Simulation summary

Ni2SbAsO6 (space group P-1) by r²SCAN+U+rVV10 -> average linear thermal expansion coefficient at room temperature from r2SCAN+U in the full quasi-harmonic approximation 9.0 ppm/K, fraction of the positive contribution to thermal expansion canceled by modes with negative Grüneisen parameters at room temperature (r2SCAN+U) 3 %